1. orthorhombic Ni6B5 (Pnma, orthorhombic): DFT (r2SCAN) G 111 GPa, E 293 GPa
2. tetragonal W4O11Te2 (I4/mmm, tetragonal): DFT (r2SCAN) G 61 GPa, E 155 GPa
3. orthorhombic K4W4O13 (Cmcm, orthorhombic): DFT (r2SCAN) G 73 GPa, E 182 GPa
4. triclinic Al7Te8I5 (P1, triclinic): r2SCAN+rVV10 G 14 GPa, E 34 GPa
5. cubic beryllium aluminium oxide (Fd-3m, cubic): DFT-LDA G 166 GPa, E 402 GPa [experiment: BeAl2O4 (Pnma): Young's modulus = 446 GPa; BeAl2O4 (olivine, Pnma): shear modulus = 158.58 GPa (298 K, Hill average from single-crystal constants, ultrasonic pulse)]
6. monoclinic Al5Si18C20PN4 (Pm, monoclinic): DFT (r2SCAN) G 181 GPa, E 427 GPa
7. orthorhombic LaTiS3 (Pnma, orthorhombic): DFT (r2SCAN) G 47 GPa, E 118 GPa
8. tetragonal LiBaGa3N4 (P42/m, tetragonal): r2SCAN+rVV10 G 80 GPa, E 200 GPa
9. rhombohedral Sc3Hf2B4N3 (R-3m, rhombohedral): DFT (r2SCAN) G 197 GPa, E 459 GPa
10. Cu2SnS3 (Cc): DFT (r2SCAN) G 29 GPa, E 78 GPa
11. Li2NiO2 (R-3m): r2SCAN+U+rVV10 G 76 GPa, E 187 GPa
12. MgIn14TcO24 (P-1): DFT (r2SCAN) G 65 GPa, E 173 GPa
13. monoclinic Ti22Ta2O49 (Pm, monoclinic): r2SCAN+U G 61 GPa, E 165 GPa
14. tetragonal NbNi2Si2 (I4/mmm, tetragonal): DFT (r2SCAN) G 92 GPa, E 241 GPa
15. Ba3Hf2O7 (I4/mmm): r2SCAN+rVV10 G 76 GPa, E 193 GPa
16. monoclinic Ta3GeSi5 (C2, monoclinic): DFT (r2SCAN) G 151 GPa, E 359 GPa